r²SCAN predicts that a RbK₂OsO₄(1 0 0) slab (I4̄m2) (slab thickness = 9.5 Å) has a work function φ of 3.6 eV.
GGA-PBEsol predicts that the point defect Vac$_{Si}^{0}$ (site 4 of 5) in Sn$_{7}$Si$_{5}$ (Pm, #6) (24-site supercell, μ_Si at the Si-rich limit) (remark: doubtful) has an E$_{f}$ of 1.3 eV.
HISS+SOC gives TiW$_{2}$NbO$_{8}$(100) surface (Cmmm, #65) (10.1-Å-thick slab) an average DOS within approximately ±0.2 eV of the Fermi level of 0.125 states/eV per atom.
r²SCAN gives Rh$_{2}$Ni(010) surface (Pmmn, #59) (9.2-Å-thick slab) a calculated band gap of 0.0 eV.
r2SCAN+D3(BJ) gives the point defect Mo$_{V}^{0}$ (site 1 of 2) in V$_{2}$WMoS$_{8}$ (P3m1, #156) (vs. pure elements, 36 atoms/cell) an E$_{f}$ of 0.5 eV.
HSE06+D3 predicts that the point defect Te$_{Se}$ (site 1 of 3) in Si$_{2}$SSe$_{3}$ (Cm, #8) (substitution level 1/24) has an a of 11.93 Å, a b-axis lattice constant of 5.778 Å, a c of 5.795 Å, an average distance from the impurity site to the 2 nearest atoms of 2.485 Å and a per-atom volume change ΔV/V$_{0}$ of 1.023 %.
r²SCAN predicts that the point defect Nb$_{Ta}$ (site 2 of 2) in Ta$_{3}$W$_{4}$Mo (P4/mmm, #123) (substitution level 1/12) has an a of 3.206 Å, a c of 12.85 Å, an average distance from the impurity site to the 8 nearest atoms of 2.788 Å and a per-atom volume change ΔV/V$_{0}$ of 0.019 %.
r²SCAN predicts that AgCu(100) surface (P4/nmm, #129) (8.5-Å-thick slab) has a surface energy γ of 1.3 J m⁻².
HSE gives the point defect Y$_{Sr}$ in SrCa$_{2}$Cu$_{2}$ (P4/mbm, #127) (substitution level 1/6) an average DOS within approximately ±0.4 eV of the Fermi level of 0.582 states/eV per atom.
MACE-MPA-0 (machine-learned potential) gives In substituting for Ge (site 1 of 3) in RhGe4 (P3121) (1 in 24) a ΔE$_{sub}$ of 0.1 eV.
HSE gives Ag$_{2}$CuNTe$_{4}$ (P$\bar{4}$2$_{1}$m, #113) a ΔH$_{f}$ of 0.3 eV/atom.
r²SCAN gives the point defect Ta$_{Mo}^{0}$ (next to 2 Mo and 6 W) in TaW$_{8}$Mo$_{3}$ (C2/m, #12) (vs. pure elements, 36 atoms/cell) an E$_{f}$ of -0.4 eV.